crystal  symmetry  system  method  remark  fluorine adsorption energy ΔE_ads per adatom (referenced to ½ F2, negative if favorable, without zero-point correction) [eV]
niobium arsenide  I41md  free-standing (112) slab, 0.68 nm thick,, 6 atomic layers thick, inequivalent surfaces, Nb-terminated top covered by an ordered fluorine overlayer at 3.2 atoms nm⁻²  RPBE on rescaled r2SCAN geometries  not checked against measurements  -4.37